compound & space group & system & method & computed Kane energy parameter of the lowest vertical band-to-band transition [eV] \\
\hline
Mn2 Na3 O5 & #2 & gap: HSE06, wavelength: 589, thickness: 500 & r²SCAN+U & 0.03 \\
Bi2 Ge1 O8 Te1 & #2 & gap: HSE06, wavelength: 589, thickness: 500 & r²SCAN & 0.13 \\
Br3 Ga1 Si1 & #11 & gap: HSE06, wavelength: 589, thickness: 500 & r²SCAN+rVV10 & 0.00 \\
F5 Ge1 O2 P1 & #5 & gap: HSE06, wavelength: 589, thickness: 500 & r²SCAN & 0.41 \\
spinel ZnSc$_2$S$_4$ & - & gap: G0W0, wavelength: 589, thickness: 500 & r²SCAN+rVV10 & 0.38 \\
LiH$_2$PO$_4$·H$_2$O & #1 & gap: HSE06, wavelength: 589, thickness: 500 & r²SCAN+D4 & 0.06 \\
Cs1 H2 Rb1 & #166 & gap: HSE06, wavelength: 589, thickness: 500 & r²SCAN+rVV10 & 1.36 \\
magnesium scandium selenide spinel & - & gap: G0W0, wavelength: 480, thickness: 500 & r²SCAN+rVV10 & 0.07 \\
Br4 I2 Pt1 Rb2 & #139 & gap: HSE06, wavelength: 589, thickness: 500 & r²SCAN+rVV10 & 0.00 \\
K1 O1 Rb1 & #129 & gap: HSE06, wavelength: 589, thickness: 500 & r²SCAN & 0.00 \\
Na$_2$Sr(OH)$_2$S·6H$_2$O & #99 & gap: HSE06, wavelength: 589, thickness: 500 & r²SCAN+rVV10 & 1.07 \\
RbBr3 & I4/mcm & gap: HSE06, wavelength: 589, thickness: 500 & r²SCAN+rVV10 & 2.34 \\
Cd1 Mg1 P4 Si2 & #7 & gap: HSE06, wavelength: 589, thickness: 500 & r²SCAN & 0.00 \\
fresnoite (Ba$_2$TiSi$_2$O$_8$) & - & gap: G0W0, wavelength: 589, thickness: 500 & r²SCAN & 0.08 \\
Na1 Sb1 Sn3 Te5 & #160 & gap: HSE06, wavelength: 589, thickness: 500 & r²SCAN+rVV10 & 0.26 \\
Bi1 Te3 Y1 & #156 & gap: HSE06, wavelength: 589, thickness: 500 & r²SCAN & 1.20 \\
Ba1 I1 P1 Sr1 & #166 & gap: G0W0, wavelength: 450, thickness: 500 & r²SCAN & 0.37 \\
Fe3 O6 V1 & #146 & gap: HSE06, wavelength: 589, thickness: 500 & r²SCAN+U & 0.07 \\
LiAlS2 & I-42d & gap: HSE06, wavelength: 589, thickness: 500 & r²SCAN+rVV10 & 0.00 \\
K1 O6 P2 Rb1 & #5 & gap: HSE06, wavelength: 589, thickness: 500 & r²SCAN & 0.12 \\
Al1 Cs3 O3 & #14 & gap: G0W0, wavelength: 589, thickness: 500 & r²SCAN & 0.00 \\
F5 Sr1 Ti1 & #15 & gap: HSE06, wavelength: 589, thickness: 500 & r²SCAN & 0.00 \\
GeSeS & Pmm2 & gap: HSE06, wavelength: 589, thickness: 500 & r²SCAN+rVV10 & 0.00 \\
Mg1 P1 S4 Tl1 & #23 & gap: HSE06, wavelength: 589, thickness: 500 & r²SCAN+rVV10 & 0.00 \\